{"formula": "MgMn2Pd3", "sg": "P4/mmm", "xc": "r2SCAN meta-GGA", "calculated density [g/cm^3]": 8.30, "decomposition energy (negative if stable) [meV atom⁻¹]": 29, "cohesive energy per atom [eV per atom]": 3.99, "DOS at EF [per eV per atom]": 0.29}
{"formula": "CrRu2Rh2", "sg": "R-3m", "xc": "r2SCAN meta-GGA", "mean atomic volume [Å³ per atom]": 14}
{"formula": "Sc4Fe3CuSn4", "sg": "Pm", "xc": "r2SCAN meta-GGA", "ΔEf [eV per atom]": -0.4}
{"formula": "HfW4O12", "sg": "P-1", "xc": "HSE06 hybrid DFT", "ΔEf [eV per atom]": -2.2}
{"formula": "LuNbO3", "sg": "P6_3/mcm", "xc": "r2SCAN meta-GGA", "mean atomic volume [Å³ per atom]": 13}
{"formula": "Ga2RuO6", "sg": "Pnnm", "xc": "r2SCAN meta-GGA", "ΔEf [eV per atom]": -1.4}
{"formula": "Nb4SiC2", "sg": "Cmcm", "xc": "r2SCAN+DMFT at 600 K with a fixed double counting", "magnetic-ion share of the DMFT DOS at the gap edge where that share is smaller (0 if gapless or if a wide band sets the gap) [%]": 0.00}
{"formula": "Cu4Cd4MnFe3Sn4O20", "sg": "Pmm2", "xc": "r2SCAN+U", "calculated density [g/cm^3]": 6.21, "decomposition energy (negative if stable) [meV atom⁻¹]": 32}
{"formula": "YBiSnO6", "sg": "P2_1/c", "xc": "r2SCAN+rVV10", "ΔEf [eV per atom]": -2.1}
{"formula": "HgBeO2", "sg": "P21", "xc": "r2SCAN+rVV10", "ΔEf [eV per atom]": -1.6}
{"formula": "Mg3Fe9O16", "sg": "I-42d", "xc": "r2SCAN+U", "calculated density [g/cm^3]": 4.53, "decomposition energy (negative if stable) [meV atom⁻¹]": 37}
{"formula": "Mn5TeCl9", "sg": "P2_12_12", "xc": "HSE06 hybrid DFT", "calculated min. direct gap [eV]": 1.81}